GeSi3 (P-4m2), Li on Si's site, an ordered alloy, on the 2g site with 2 Si + 2 Ge neighbours at a mean 2.38 Å | HSE | Li–Si nearest-neighbour bond length for charge -2 2.35 Å | Li displacement from the ideal lattice site, charge state -2 0.07 Å